Relaxed structures from a DFT study of N on C's site at the C core of the Frank partial of vacancy type in SiC (P63mc)

They can include metastable forms and reference structures, such as a clean host or a free molecule. Learned potentials proposed many of the starting structures, and made any amorphous part.

The defect in the dipole's cell (C359NSi360, net moment 1 μB), relaxed in r2SCAN:
720
Lattice="15.9459 -19.0004 0.0069 16.0182 19.0004 0.1043 0 0 12.3107" pbc="T T T"
Si 19.473 -8.433 0.047
C 14.196 -6.484 0.048
C 21.253 -8.998 0.051
Si 24.798 -8.04 0.065
C 19.482 -6.547 0.068
Si 15.983 -5.928 0.064
Si 21.238 -5.864 0.072
C 16.031 -4.056 0.098
C 21.254 -4.001 0.089
C 10.71 -3.701 0.064
Si 17.797 -3.437 0.102
Si 12.55 -3.334 0.099
C 17.871 -1.564 0.135
Si 21.357 -0.907 0.132
C 9 2.865 0.106
C 19.487 3.42 0.139
Si 21.252 3.98 0.13
Si 16.032 4.056 0.141
C 10.698 5.577 0.098
Si 7.11 5.749 0.066
C 21.275 5.847 0.101
C 16.004 5.927 0.117
Si 12.46 6.376 0.121
Si 17.772 6.569 0.109
C 7.126 7.652 0.064
C 12.467 8.247 0.094
C 17.766 8.462 0.088
Si 10.659 8.682 0.084
Si 15.992 9.077 0.089
C 10.663 10.559 0.066
C 12.69 -1.503 0.178
Si 10.982 -0.865 0.224
Si 16.135 -0.936 0.15
C 16.117 0.931 0.176
C 21.257 0.918 0.242
Si 14.39 1.544 0.204
Si 19.535 1.547 0.187
C 14.272 3.405 0.152
Si 10.719 3.738 0.168
C 11.04 0.94 0.281
Si 9.212 1.019 0.399
Si 6.349 0.229 1.223
C 4.493 -0.356 1.348
C 8 -3.313 1.407
C 2.628 -2.902 1.449
Si 4.455 -2.307 1.42
Si 0.787 0.324 1.434
C 25.277 0.462 1.428
C 16.785 -16.752 1.475
C 18.618 -14.2 1.522
C 13.235 -14.035 1.507
Si 15.03 -13.487 1.517
Si 20.403 -13.517 1.549
C 15.042 -11.567 1.544
C 9.731 -11.096 1.522
Si 13.285 -10.82 1.538
C 7.945 -8.385 1.503
Si 11.514 -8.145 1.54
C 6.166 -5.673 1.478
Si 7.971 -5.224 1.464
Si 27.188 0.528 1.52
C 6.356 2.288 1.474
Si 2.662 2.878 1.472
C 20.401 -11.589 1.574
Si 18.606 -10.995 1.562
C 18.598 -9.096 1.58
C 13.266 -8.926 1.555
C 23.927 -8.753 1.602
Si 16.83 -8.455 1.576
Si 22.119 -8.306 1.595
C 16.844 -6.566 1.6
C 22.119 -6.44 1.608
C 11.52 -6.26 1.556
Si 18.612 -5.936 1.61
Si 13.34 -5.83 1.589
Si 23.866 -5.708 1.603
C 18.647 -4.064 1.635
C 13.398 -3.978 1.633
C 23.844 -3.891 1.602
Si 15.185 -3.418 1.643
Si 20.399 -3.402 1.634
Si 9.818 -3.009 1.605
Si 25.494 -2.967 1.598
C 29.111 -2.934 1.578
Si 24.227 -1.087 1.562
C 30.898 -0.306 1.553
C 27.37 2.523 1.577
Si 29.186 3.026 1.586
Si 8.037 3.31 1.63
Si 23.879 3.792 1.587
C 8.031 5.215 1.614
C 23.933 5.646 1.598
C 18.637 5.93 1.65
Si 25.754 6.001 1.609
Si 9.776 6.088 1.643
Si 20.418 6.503 1.638
C 9.8 7.968 1.62
Si 7.982 8.372 1.604
C 15.122 8.421 1.632
C 20.416 8.389 1.62
Si 23.994 8.721 1.612
Si 13.33 8.943 1.631
Si 18.656 9.075 1.623
C 13.318 10.839 1.609
C 18.641 10.975 1.606
Si 11.509 11.301 1.604
Si 22.203 11.414 1.603
Si 16.858 11.633 1.605
C 11.495 13.214 1.593
C 16.841 13.554 1.587
Si 13.216 14.091 1.587
Si 18.638 14.173 1.579
Si 14.971 16.756 1.564
C 15.277 -1.553 1.687
C 20.489 -1.545 1.667
Si 13.553 -0.919 1.718
Si 18.734 -0.936 1.677
C 13.565 0.925 1.748
C 18.684 0.928 1.719
Si 16.956 1.559 1.714
C 11.681 3.317 1.688
C 16.885 3.437 1.682
C 22.092 3.356 1.671
Si 13.412 3.995 1.698
Si 18.641 4.053 1.674
C 13.37 5.84 1.66
Si 15.128 6.538 1.655
C 9.954 -1.169 1.79
Si 11.831 1.501 1.807
Si 22.179 1.499 1.811
C 8.764 -0.065 2.043
C 7.283 -0.557 2.608
Si 7.179 -2.511 2.901
Si 3.563 0.305 2.921
Si 24.469 1.268 2.927
C 14.044 -16.691 3.015
Si 15.872 -16.098 3.02
Si 8.847 -7.849 3.042
C 8.833 -5.947 3.02
Si 5.312 -4.949 3.009
C 5.346 -3.002 2.97
C 1.721 -0.324 2.961
C 3.59 2.238 3.001
Si 5.404 2.91 3.027
C 15.915 -14.171 3.051
Si 17.711 -13.555 3.064
Si 12.381 -13.296 3.051
C 17.718 -11.636 3.094
C 12.384 -11.38 3.073
Si 15.941 -10.968 3.088
Si 21.263 -10.884 3.121
Si 10.636 -10.569 3.063
C 15.936 -9.072 3.108
C 21.253 -8.998 3.129
C 10.6 -8.674 3.072
Si 14.178 -8.364 3.101
Si 19.473 -8.434 3.125
Si 24.798 -8.04 3.142
C 14.196 -6.485 3.125
C 19.482 -6.547 3.146
C 24.801 -6.172 3.141
Si 15.983 -5.929 3.142
Si 21.238 -5.864 3.149
Si 10.661 -5.57 3.094
Si 26.52 -5.261 3.139
C 10.708 -3.702 3.142
Si 22.993 -3.312 3.141
C 26.493 -3.335 3.134
Si 28.159 -2.328 3.114
C 23.155 -1.42 3.124
C 28.071 -0.271 3.074
Si 29.96 0.355 3.092
C 24.702 3.097 3.109
Si 26.542 3.322 3.124
C 5.385 4.871 3.079
C 26.603 5.25 3.145
Si 7.116 5.746 3.143
Si 23.076 6.325 3.145
C 7.128 7.651 3.141
C 23.076 8.204 3.149
C 10.662 10.558 3.143
C 21.304 10.847 3.144
C 15.973 10.981 3.148
Si 14.174 11.554 3.145
Si 19.539 11.585 3.142
C 14.147 13.493 3.128
C 19.529 13.507 3.122
Si 15.928 14.188 3.123
C 15.905 16.116 3.104
Si 17.727 16.75 3.09
C 16.031 -4.058 3.176
C 21.254 -4.001 3.167
Si 17.797 -3.437 3.18
Si 12.55 -3.336 3.177
C 17.872 -1.565 3.213
Si 16.136 -0.936 3.227
Si 21.357 -0.907 3.21
C 8.989 2.864 3.193
C 14.29 3.408 3.233
C 19.486 3.421 3.216
Si 10.729 3.744 3.229
Si 21.251 3.98 3.207
Si 16.033 4.057 3.222
C 10.69 5.599 3.19
C 21.274 5.847 3.178
C 16.008 5.929 3.195
Si 12.458 6.377 3.196
Si 17.773 6.57 3.187
C 12.468 8.251 3.173
C 17.767 8.463 3.166
Si 10.66 8.68 3.163
Si 21.322 8.953 3.156
Si 15.993 9.079 3.167
C 12.691 -1.509 3.257
Si 10.982 -0.871 3.307
C 16.119 0.93 3.254
C 21.257 0.918 3.319
Si 14.39 1.548 3.277
Si 19.534 1.547 3.264
C 11.04 0.92 3.365
Si 9.22 1.023 3.476
Si 6.35 0.231 4.302
C 4.493 -0.356 4.425
Si 7.969 -5.225 4.541
C 7.998 -3.315 4.484
C 2.628 -2.902 4.526
Si 4.455 -2.307 4.498
Si 0.788 0.324 4.511
C 25.276 0.462 4.505
Si 2.663 2.878 4.55
C 16.786 -16.752 4.553
C 18.619 -14.2 4.599
C 13.235 -14.035 4.585
Si 15.03 -13.487 4.595
Si 20.405 -13.517 4.626
C 15.042 -11.567 4.622
C 9.73 -11.096 4.599
Si 18.607 -10.995 4.639
Si 13.285 -10.82 4.616
C 13.266 -8.926 4.633
C 7.945 -8.385 4.581
Si 11.513 -8.145 4.617
C 11.519 -6.26 4.634
C 6.165 -5.673 4.555
Si 24.226 -1.087 4.639
C 30.898 -0.306 4.631
Si 27.188 0.528 4.598
C 6.351 2.287 4.557
Si 14.971 16.756 4.642
C 20.402 -11.589 4.651
C 18.599 -9.096 4.658
C 23.925 -8.751 4.679
Si 16.83 -8.456 4.654
Si 22.118 -8.305 4.673
C 16.845 -6.566 4.678
C 22.119 -6.439 4.686
Si 18.612 -5.936 4.687
Si 13.34 -5.831 4.667
Si 23.866 -5.708 4.68
C 18.647 -4.064 4.713
C 13.398 -3.98 4.711
C 23.844 -3.891 4.68
Si 15.185 -3.418 4.72
Si 20.399 -3.402 4.712
Si 9.816 -3.011 4.685
Si 25.494 -2.967 4.675
C 29.111 -2.934 4.656
C 20.49 -1.545 4.744
C 27.37 2.523 4.655
Si 29.186 3.026 4.663
Si 8.034 3.307 4.707
C 22.091 3.356 4.749
Si 23.879 3.792 4.664
C 8.03 5.215 4.695
C 23.932 5.646 4.675
C 13.371 5.84 4.736
C 18.639 5.931 4.728
Si 25.753 6.001 4.687
Si 9.775 6.096 4.722
Si 15.127 6.538 4.731
Si 20.418 6.504 4.716
C 9.798 7.976 4.705
Si 7.981 8.374 4.683
C 15.122 8.422 4.71
C 20.417 8.389 4.698
Si 23.994 8.721 4.69
Si 13.33 8.944 4.708
Si 18.657 9.076 4.701
C 13.318 10.84 4.687
C 18.641 10.975 4.684
Si 11.509 11.3 4.681
Si 22.202 11.414 4.681
Si 16.858 11.633 4.683
C 11.495 13.213 4.671
C 16.841 13.555 4.665
Si 13.216 14.091 4.665
Si 18.638 14.173 4.657
C 15.277 -1.553 4.764
Si 13.553 -0.918 4.793
Si 18.734 -0.936 4.755
C 13.565 0.926 4.824
C 18.685 0.927 4.797
Si 16.957 1.56 4.79
C 11.679 3.319 4.778
C 16.891 3.438 4.762
Si 13.41 3.991 4.768
Si 18.643 4.053 4.753
C 9.95 -1.177 4.874
Si 11.829 1.504 4.878
Si 22.179 1.499 4.889
C 8.764 -0.068 5.121
C 7.282 -0.557 5.687
C 5.346 -3.002 6.047
Si 7.179 -2.511 5.978
C 1.721 -0.324 6.039
Si 3.564 0.305 5.999
Si 24.469 1.268 6.004
C 14.044 -16.691 6.093
Si 15.872 -16.098 6.098
C 15.915 -14.171 6.129
Si 17.711 -13.555 6.142
Si 12.381 -13.296 6.128
Si 10.636 -10.569 6.141
C 10.6 -8.674 6.15
Si 8.847 -7.849 6.12
C 8.833 -5.947 6.098
Si 5.312 -4.949 6.087
C 3.589 2.238 6.08
Si 5.403 2.91 6.105
C 17.718 -11.636 6.171
C 12.384 -11.38 6.151
Si 15.941 -10.968 6.166
Si 21.263 -10.884 6.199
C 15.936 -9.072 6.186
C 21.253 -8.998 6.206
Si 14.178 -8.364 6.179
Si 19.473 -8.434 6.203
Si 24.798 -8.04 6.22
C 14.196 -6.485 6.204
C 19.482 -6.547 6.224
C 24.801 -6.172 6.218
Si 15.983 -5.929 6.22
Si 21.238 -5.864 6.227
Si 10.661 -5.57 6.172
Si 26.52 -5.262 6.216
C 21.254 -4.001 6.245
C 10.709 -3.702 6.221
Si 22.993 -3.312 6.219
C 26.493 -3.335 6.212
Si 28.159 -2.328 6.192
C 23.155 -1.42 6.202
C 28.071 -0.271 6.151
Si 29.96 0.355 6.17
C 24.702 3.097 6.186
Si 26.542 3.322 6.201
C 5.384 4.871 6.158
C 26.603 5.25 6.223
Si 7.115 5.747 6.22
Si 23.076 6.325 6.223
C 7.128 7.651 6.22
C 23.076 8.204 6.227
C 17.767 8.463 6.244
Si 10.66 8.68 6.242
Si 21.322 8.953 6.234
Si 15.993 9.079 6.244
C 10.662 10.559 6.223
C 21.304 10.847 6.222
C 15.973 10.981 6.226
Si 14.174 11.554 6.222
Si 19.539 11.585 6.22
C 14.147 13.493 6.206
C 19.529 13.506 6.2
Si 15.928 14.188 6.201
C 15.905 16.116 6.182
Si 17.727 16.751 6.168
C 16.031 -4.058 6.254
Si 17.797 -3.437 6.257
Si 12.55 -3.336 6.254
C 17.872 -1.565 6.291
C 12.691 -1.509 6.334
Si 16.136 -0.936 6.303
Si 21.357 -0.907 6.288
C 16.119 0.929 6.331
Si 14.39 1.548 6.349
Si 19.534 1.547 6.342
C 8.989 2.863 6.275
C 14.29 3.408 6.311
C 19.486 3.421 6.296
Si 10.728 3.744 6.303
Si 21.251 3.98 6.286
Si 16.033 4.057 6.297
C 10.689 5.599 6.271
C 21.274 5.847 6.256
C 16.008 5.929 6.272
Si 12.458 6.377 6.269
Si 17.773 6.57 6.264
C 12.468 8.251 6.251
Si 10.982 -0.871 6.382
C 11.041 0.92 6.442
C 21.257 0.918 6.398
Si 9.22 1.022 6.551
Si 6.351 0.23 7.379
C 4.493 -0.356 7.503
C 16.785 -16.752 7.63
C 6.166 -5.672 7.633
Si 7.971 -5.223 7.618
C 8 -3.312 7.562
C 2.628 -2.902 7.604
Si 4.455 -2.307 7.576
Si 0.787 0.324 7.589
C 25.277 0.462 7.583
C 6.353 2.288 7.638
Si 2.662 2.878 7.627
C 18.618 -14.2 7.677
C 13.235 -14.035 7.662
Si 15.03 -13.487 7.672
Si 20.403 -13.517 7.703
C 15.043 -11.567 7.699
C 20.401 -11.588 7.729
C 9.731 -11.096 7.677
Si 18.606 -10.995 7.717
Si 13.285 -10.821 7.694
C 18.598 -9.096 7.735
C 13.266 -8.926 7.711
Si 16.83 -8.455 7.732
C 7.945 -8.385 7.658
Si 11.514 -8.145 7.695
C 11.52 -6.261 7.711
Si 13.34 -5.83 7.745
C 29.111 -2.934 7.733
Si 24.227 -1.087 7.717
C 30.898 -0.306 7.708
Si 27.188 0.528 7.675
C 27.37 2.523 7.732
Si 29.186 3.026 7.741
Si 23.879 3.792 7.742
C 11.495 13.214 7.749
C 16.841 13.554 7.743
Si 13.216 14.091 7.742
Si 18.638 14.173 7.735
Si 14.971 16.756 7.719
C 23.927 -8.752 7.757
Si 22.119 -8.306 7.75
C 16.844 -6.566 7.756
C 22.119 -6.44 7.763
Si 18.612 -5.936 7.765
Si 23.866 -5.708 7.758
C 18.647 -4.064 7.791
C 13.398 -3.978 7.79
C 23.844 -3.891 7.757
Si 15.185 -3.418 7.798
Si 20.399 -3.402 7.79
Si 9.818 -3.008 7.764
Si 25.494 -2.967 7.753
C 15.277 -1.553 7.842
C 20.489 -1.545 7.822
Si 18.734 -0.936 7.832
Si 8.035 3.31 7.784
C 16.885 3.437 7.842
C 22.092 3.356 7.827
Si 13.412 3.994 7.838
Si 18.641 4.053 7.832
C 8.03 5.215 7.775
C 23.933 5.646 7.753
C 13.37 5.839 7.813
C 18.637 5.93 7.806
Si 25.754 6.001 7.765
Si 9.775 6.088 7.801
Si 15.128 6.538 7.806
Si 20.418 6.503 7.794
C 9.799 7.969 7.789
Si 7.981 8.372 7.762
C 15.122 8.421 7.787
C 20.416 8.389 7.776
Si 23.994 8.721 7.767
Si 13.33 8.943 7.784
Si 18.656 9.075 7.779
C 13.318 10.839 7.765
C 18.641 10.975 7.762
Si 11.509 11.301 7.759
Si 22.203 11.414 7.758
Si 16.858 11.633 7.761
Si 13.553 -0.919 7.868
C 13.565 0.925 7.9
C 18.684 0.928 7.875
Si 11.832 1.501 7.949
Si 16.956 1.559 7.867
C 11.682 3.317 7.869
C 9.954 -1.17 7.956
Si 22.179 1.499 7.967
C 8.765 -0.065 8.2
C 7.282 -0.556 8.766
C 5.346 -3.002 9.125
Si 7.179 -2.511 9.057
C 1.72 -0.324 9.117
Si 3.563 0.305 9.076
Si 24.469 1.268 9.082
C 14.044 -16.691 9.171
Si 15.871 -16.098 9.175
C 15.914 -14.171 9.206
Si 17.71 -13.555 9.219
Si 12.381 -13.296 9.206
C 17.717 -11.636 9.249
C 12.385 -11.38 9.228
Si 15.941 -10.968 9.243
Si 10.636 -10.569 9.219
C 10.601 -8.674 9.228
Si 8.847 -7.849 9.197
C 8.834 -5.946 9.175
Si 10.662 -5.57 9.25
Si 5.313 -4.948 9.164
C 28.071 -0.271 9.229
Si 29.96 0.355 9.247
C 3.588 2.238 9.158
Si 5.399 2.911 9.182
C 5.382 4.872 9.235
Si 17.726 16.75 9.245
Si 21.261 -10.883 9.277
C 15.936 -9.071 9.264
C 21.253 -8.998 9.284
Si 14.178 -8.364 9.256
Si 19.473 -8.433 9.28
Si 24.798 -8.04 9.297
C 14.196 -6.484 9.281
C 19.482 -6.547 9.301
C 24.801 -6.172 9.296
Si 15.983 -5.928 9.298
Si 21.238 -5.864 9.305
Si 26.52 -5.261 9.294
C 16.031 -4.056 9.332
C 21.254 -4.001 9.322
C 10.71 -3.702 9.298
Si 17.797 -3.437 9.335
Si 12.549 -3.333 9.332
Si 22.993 -3.312 9.296
C 26.493 -3.335 9.29
Si 28.159 -2.328 9.269
C 23.155 -1.42 9.279
C 24.703 3.097 9.264
Si 26.542 3.322 9.279
C 26.603 5.25 9.301
Si 7.11 5.749 9.298
C 21.275 5.847 9.334
Si 23.076 6.325 9.301
Si 12.459 6.375 9.344
Si 17.772 6.569 9.342
C 7.126 7.652 9.297
C 12.467 8.247 9.33
C 23.076 8.204 9.305
C 17.765 8.461 9.322
Si 10.659 8.682 9.321
Si 21.322 8.953 9.311
Si 15.991 9.077 9.322
C 10.663 10.559 9.3
C 21.304 10.847 9.299
C 15.973 10.979 9.304
Si 14.174 11.554 9.3
Si 19.539 11.585 9.297
C 14.147 13.493 9.284
C 19.529 13.506 9.277
Si 15.928 14.188 9.278
C 15.904 16.116 9.26
C 17.871 -1.564 9.369
C 12.689 -1.502 9.412
Si 16.136 -0.936 9.381
Si 21.357 -0.907 9.365
C 16.118 0.931 9.409
Si 14.391 1.544 9.423
Si 19.534 1.547 9.42
C 8.998 2.866 9.364
C 14.272 3.404 9.393
C 19.487 3.42 9.373
Si 10.718 3.738 9.364
Si 21.252 3.98 9.363
Si 16.032 4.056 9.378
C 10.696 5.579 9.363
C 16.004 5.927 9.35
Si 10.982 -0.862 9.464
C 11.039 0.944 9.527
C 21.257 0.918 9.475
Si 9.21 1.019 9.635
Si 6.348 0.229 10.456
C 8 -3.313 10.64
C 4.492 -0.356 10.581
C 16.784 -16.752 10.708
C 13.235 -14.035 10.74
Si 15.03 -13.487 10.75
C 7.945 -8.385 10.736
C 6.166 -5.673 10.711
Si 7.971 -5.224 10.696
C 2.628 -2.902 10.682
Si 4.455 -2.307 10.653
Si 0.787 0.324 10.667
C 25.276 0.462 10.661
C 6.351 2.289 10.712
Si 2.661 2.879 10.705
C 18.618 -14.2 10.755
Si 20.402 -13.516 10.781
C 15.042 -11.567 10.777
C 20.401 -11.588 10.807
C 9.731 -11.096 10.755
Si 18.605 -10.995 10.795
Si 13.285 -10.82 10.771
C 18.598 -9.096 10.813
C 13.266 -8.926 10.788
C 23.925 -8.751 10.835
Si 16.829 -8.455 10.809
Si 22.118 -8.305 10.828
Si 11.514 -8.145 10.773
C 16.845 -6.566 10.834
C 22.119 -6.439 10.841
C 11.52 -6.26 10.789
Si 18.612 -5.935 10.843
Si 13.34 -5.829 10.822
Si 23.866 -5.708 10.836
C 23.845 -3.891 10.835
Si 9.818 -3.01 10.839
Si 25.494 -2.967 10.831
C 29.111 -2.934 10.811
Si 24.226 -1.087 10.794
C 30.898 -0.306 10.786
Si 27.188 0.528 10.753
C 27.37 2.523 10.81
Si 29.186 3.026 10.819
Si 23.879 3.792 10.82
C 23.933 5.646 10.831
Si 25.754 6.001 10.842
Si 7.978 8.375 10.838
Si 23.994 8.722 10.845
C 13.318 10.839 10.842
C 18.641 10.975 10.84
Si 11.51 11.301 10.837
Si 22.203 11.414 10.836
Si 16.858 11.633 10.838
C 11.496 13.214 10.826
C 16.841 13.554 10.82
Si 13.216 14.091 10.82
Si 18.638 14.173 10.812
Si 14.971 16.756 10.797
C 18.647 -4.064 10.868
C 13.397 -3.977 10.866
Si 15.183 -3.415 10.876
Si 20.4 -3.402 10.868
C 15.273 -1.546 10.92
C 20.489 -1.545 10.9
Si 13.549 -0.915 10.948
Si 18.734 -0.936 10.91
Si 16.957 1.56 10.946
Si 8.025 3.314 10.863
N 11.679 3.3 10.94
C 16.887 3.438 10.917
C 22.092 3.356 10.904
Si 13.433 3.99 10.924
Si 18.643 4.053 10.909
C 8.025 5.218 10.85
C 13.353 5.821 10.892
C 18.638 5.93 10.883
Si 9.767 6.096 10.878
Si 15.127 6.532 10.886
Si 20.418 6.503 10.871
C 9.797 7.973 10.86
C 15.117 8.415 10.865
C 20.416 8.389 10.853
Si 13.328 8.943 10.863
Si 18.656 9.075 10.856
C 9.952 -1.172 11.027
C 13.557 0.945 10.979
C 18.684 0.928 10.953
Si 11.826 1.485 11.036
Si 22.179 1.499 11.044
C 8.763 -0.067 11.278
C 7.281 -0.557 11.842
Si 7.179 -2.512 12.134
C 14.044 -16.691 12.248
Si 5.312 -4.949 12.242
C 5.346 -3.002 12.203
C 1.72 -0.324 12.194
Si 3.563 0.306 12.154
Si 24.469 1.267 12.16
C 3.588 2.238 12.235
Si 15.871 -16.098 12.253
C 15.914 -14.171 12.284
Si 17.71 -13.555 12.297
Si 12.381 -13.296 12.284
C 17.717 -11.636 12.327
C 12.384 -11.38 12.306
Si 15.941 -10.968 12.321
Si 10.636 -10.569 12.296
C 15.936 -9.071 12.341
C 10.6 -8.674 12.305
Si 14.178 -8.364 12.334
Si 8.847 -7.849 12.275
C 8.834 -5.946 12.253
Si 10.661 -5.57 12.327
Si 28.159 -2.328 12.347
C 28.071 -0.271 12.307
Si 29.96 0.355 12.325
Si 5.4 2.911 12.26
C 24.703 3.097 12.342
C 5.382 4.872 12.313
C 15.904 16.116 12.337
Si 17.726 16.75 12.323
Si 21.261 -10.883 12.354
C 24.801 -6.172 12.374
Si 26.52 -5.261 12.372
Si 22.993 -3.312 12.374
C 26.493 -3.335 12.367
C 23.155 -1.42 12.357
Si 26.542 3.322 12.356
C 26.603 5.25 12.379
Si 23.076 6.325 12.378
C 23.076 8.204 12.382
Si 21.322 8.953 12.389
C 21.304 10.847 12.377
C 15.973 10.979 12.38
Si 14.174 11.554 12.378
Si 19.539 11.585 12.375
C 14.147 13.493 12.361
C 19.529 13.506 12.355
Si 15.928 14.188 12.356
